First-principles data

1. YBiSe3 [R3m], (0001) surface: r2SCAN+rVV10 (remark: may be polar) E$_{surf}$ 0.2 J/m²
2. PtSrSi [P2$_1$3, #198], (2 0 1) slab: r²SCAN E$_{surf}$ 1.2 J/m²
3. Ge5Te6 [C2/m], (11-1) surface: r²SCAN E$_{surf}$ 0.1 J/m²
4. MgSnAsP [Cc], (021) surface: r2SCAN+rVV10 E$_{surf}$ 0.8 J/m²
5. NbTa$_3$B [Cmcm, #63], (1 9 0) slab: r2SCAN+rVV10 E$_{surf}$ 3.1 J/m²
6. AlHg$_2$AgSe$_4$ [I$\bar{4}$, #82], (1 0 2) slab: r²SCAN E$_{surf}$ 0.3 J/m²
7. Co$_{12}$Ti$_2$P$_7$ [P$\bar{6}$, #174], (20$\bar{2}$1) slab: r²SCAN E$_{surf}$ 2.0 J/m²
8. Ca$_5$B$_3$N$_6$ [Im$\bar{3}$m, #229], (1 0 0) slab: r2SCAN+rVV10 E$_{surf}$ 0.8 J/m²
9. Sn$_2$HgCaP$_4$ [I$\bar{4}$, #82], (1 0 1) slab: r2SCAN+rVV10 E$_{surf}$ 0.7 J/m²
10. HfRuGa [P-62m], (10-10) surface: r²SCAN E$_{surf}$ 2.0 J/m²
11. Os$_7$Sc$_4$Ge$_6$ [Im$\bar{3}$m, #229], (1 1 1) slab: r²SCAN E$_{surf}$ 1.8 J/m²
12. BiMnAlO5 [Pbam], (010) surface: r2SCAN+U E$_{surf}$ 1.1 J/m²
13. IrMn$_2$ [Cmmm, #65], (1 1 1) slab: r²SCAN E$_{surf}$ 2.3 J/m²
14. Zn$_4$Pt$_2$Y [P4$_2$/mnm, #136], (2 2 1) slab: r²SCAN E$_{surf}$ 1.3 J/m²
15. CsKTe [P4/nmm], (001) surface: r2SCAN+rVV10 E$_{surf}$ 0.2 J/m²
16. OsScB$_2$ [Pnma, #62], (1 0 1) slab: r²SCAN E$_{surf}$ 2.4 J/m²